With PBEsol ΔSCF on r2SCAN+rVV10 geometries, we obtain for a surface Rh atom (bonded to 9 Rh, and to C of the adsorbate; level with the adsorbate-free surface's top heavy atom; one of 3 alike) beside the adsorbed product of the step InMe3 → InMe2* + Me* on Rh(111) (clean surface) (adsorbed at a surface density of 1.01 × 10¹⁴ per cm²) (remark: its lab check passed, but had no case like this; the product may have lower forms) a core-level Rh 3d5/2 binding energy (from the Fermi level, calibrated to one measured line) of 306.93 eV and a core-level Rh 3d5/2 binding-energy shift (relative to the substrate's own line) of -0.28 eV.